DFT results

beta-trisilicon tetranitride, under biaxial strain of +2% in the (11-20) plane
functional: GFN1-xTB (tight binding)
mh* (harmonic average over directions): 1.661 mₑ
E(ε) − E(0): 9.537 meV per atom
mean in-plane normal stress in the tension-positive convention: 6.629 GPa

lithium nitrate in R3m
functional: HSE06@PBE
computed minimum vertical band gap: 4.663 eV

B2NAs in P-6m2
functional: rev-vdW-DF2
lattice parameter a: 3.057 Å
unit-cell parameter c: 6.605 Å
calculated density: 3.434 g cm⁻³
average nearest-neighbor distance ⟨dNN⟩: 1.765 Å

GeSb2SeTe3, sheet, +4% in-plane biaxial strain
functional: PBEsol
E(ε) − E(0): 22.33 meV per atom
average in-plane stress (tensile positive): 3.938 N/m

C2Pb3Si in P3m1
functional: r²SCAN+rVV10
calculated density: 9.181 g cm⁻³
average nearest-neighbor distance ⟨dNN⟩: 2.196 Å
lattice parameter a: 3.325 Å
unit-cell parameter c: 12.72 Å
first-shell ⟨d⟩ at the Pb site: 2.575 Å

GeSi5N8 in Pm, -1.5% biaxial strain in the (001) plane
functional: PBEsol
volume: 10.6 Å³/atom

Ba2BiTaO6 in P4/mmm
functional: RPBE
DOS within ~0.2 eV of EF: 0.088 states/eV per atom

LiSbSe2 in Cm, under biaxial strain of -3% in the (001) plane
functional: LDA
longest Sb bond length in the first coordination shell: 3.221 Å
εzz (z normal to the (001) plane): 1.827 %

NbS8W3 in Pmm2
functional: PBE+D3(BJ)
lattice parameter a: 3.191 Å
length of lattice vector b: 11.98 Å
unit-cell parameter c: 5.533 Å
calculated density: 7.074 g cm⁻³
average nearest-neighbor distance ⟨dNN⟩: 2.413 Å
minimum first-shell coordination distance d_min of Nb: 2.436 Å

InN4ScY2 in R3m, at 16 GPa
functional: PBEsol
electron band mass: 0.35 mₑ

NiZrF6 in Fm-3m
functional: MACE-MPA-0 (machine-learned potential)
longitudinal acoustic velocity (polycrystalline average): 6.397 km/s
transverse wave speed cT in a polycrystalline solid: 3.415 km/s
elastic-constant Debye temperature TD: 445.6 K

Fe3Co3Pd2Ni4 in Cm, +3.6% uniaxial strain along [100]
functional: PBEsol
lattice parameter a: 4.522 Å
length of lattice vector b: 7.484 Å
unit-cell parameter c: 8.318 Å
calculated density: 9.480 g cm⁻³
average nearest-neighbor distance ⟨dNN⟩: 2.456 Å
minimum first-shell coordination distance d_min of Ni: 2.435 Å

CoNiRuTa in F-43m
functional: PBEsol
formation energy per atom: -0.01 eV atom⁻¹

I3NaPb in Pm-3m
functional: PBEsol
computed band gap: 1.13 eV

HfO6Pb2Zr in R3m
functional: PBE
remark: doubtful
shortest interatomic distance involving Pb: 2.459 Å

tritin tetranitride in P31c
functional: PET-OMAD-S (machine-learned potential)
GH: 45.56 GPa
polycrystalline Young's modulus (Hill): 122.2 GPa
elastic stiffness constant C11: 185.9 GPa
elastic stiffness constant C12: 98.44 GPa
elastic stiffness constant C13: 96.45 GPa
elastic stiffness constant C33: 200.7 GPa
experimental value: Sn3N4 (γ, spinel, Fd-3m): shear modulus = 64 GPa (nanoindentation)